Calculated properties

We ran PBEsol on Br$_{5}$CdIInRb (P1) and found that its orientationally averaged electronic relative permittivity ε$_{r}$,∞ is 3.453 and its directionally averaged long-wavelength refractive index is 1.858. We ran r2SCAN on the (101) surface of Hf5Ru4Co (P4/mmm) (9.4 Å film) and found that its density of electronic states g(E) within roughly 0.2 eV on either side of the Fermi level is 0.401 states/eV per atom. We ran PBEsol on Mn2FeGeN (I4/mcm) and found that its a is 5.199 Å and its c lattice constant is 7.480 Å. We ran PBEsol on CoRhTi$_{4}$ (P4/mmm) (remark: without LO-TO splitting) and found that its ω$_{max}$(Γ) is 338 cm^-1.